Calculated properties

- VWMo intermetallic (Amm2): r²SCAN volume 14.9 Å3/atom
- magnesium hafnium indium nitride MgHf₄InN₂ (P6̄m2): r²SCAN volume 17.0 Å3/atom
- strontium zinc silicide Sr₂ZnSi₂ (C2/m): r²SCAN volume 25.4 Å3/atom
- Zr₃AuZn₂ intermetallic (P4/mmm): r²SCAN volume 18.9 Å3/atom
- Co₃Rh₂Pt₂ intermetallic (C2/m): r²SCAN volume 13.2 Å3/atom
- MnPdPtZn intermetallic (I4̄m2): r²SCAN volume 14.4 Å3/atom
- CaCu₆In₆ intermetallic (Immm): r²SCAN volume 17.5 Å3/atom
- Hf₆CrAl₂ intermetallic (P6̄2m): r²SCAN volume 20.0 Å3/atom
- O₂PbS₂SrZn₂ (P3m1): r²SCAN volume 19.3 Å3/atom
- Ti₅In intermetallic (P6̄2m): r²SCAN volume 17.9 Å3/atom
- Y8Bi3SbTe4 (R-3m): r2SCAN+rVV10 volume 29.9 Å3/atom
- vanadium(III) metaphosphate (Cc): r2SCAN+U volume 12.4 Å3/atom